Calculated properties

Q: What does HSE give for SnZnO2 (No. 12)?
A: The calculated lowest direct bandgap is 2.81 eV.

Task: estimate the r²SCAN result for La4SnTe3 (I4/mmm).
Answer: r2SCAN plasma frequency 3.51 eV, 300 K resistivity of 8-nm-wide square nanowires calculated with the r²SCAN functional 48.7 micro-ohm cm, phonon contribution to the resistivity at 77 K (Ziman formula, r2SCAN meta-GGA) 5.66 micro-ohm cm, Drude transport lifetime τ_tr at T = 300 K 14.0 fs, temperature coefficient of resistivity (TCR) due to electron-phonon scattering at 300 K, calculated with r2SCAN 0.346 % per K and ratio of the largest to the smallest principal resistivity calculated with r2SCAN 1.09

Q: What does r²SCAN with the coupling to phonons give for AgLi5 (No. 12)?
A: The Sommerfeld coefficient γ (r2SCAN, SOC-corrected where applicable) is 8.20 mJ/(mol K²).

Task: estimate the a model fitted to full electron-phonon transport (PBEsol, on bands fitted to HSE06's) result for TbHI2 (No. 160).
Answer: n-type PF_max (averaged over directions, model fitted to full electron-phonon matrix elements) 12 μW/(cm K²)

Q: What does r²SCAN+rVV10 give for Sc5GeSe5 (010) (No. 12)?
A: The work function Φ is 3.9 eV.

Q: What does HSE06, with r²SCAN's spin-orbit correction give for MgCd3Se4 (P-43m)?
A: The calculated bandgap of the photodiode absorber is 1.92 eV.

Q: What does r²SCAN give for Ba5Sb4 (No. 64)?
A: The largest principal value of the r2SCAN BTE lattice thermal conductivity tensor at 300 K is 0.95 W/m·K.

Task: estimate the r²SCAN+rVV10 result for In2CdGeN4 (103) (No. 121).
Answer: γ_surf 1.8 J m-2

Q: What does r²SCAN give for BeTa2 (312) (No. 140)?
A: The work function Φ is 4.3 eV.

Task: estimate the r²SCAN result for Nb3Cu (P4/nmm).
Answer: calculated E_g 0.0 eV

Task: estimate the r²SCAN result for HfAg3NaTe4 (No. 215).
Answer: calculated E_g 2.0 eV

Task: estimate the r²SCAN result for GaTaNi2 (331) (No. 225) (no spin).
Answer: work function Φ 4.8 eV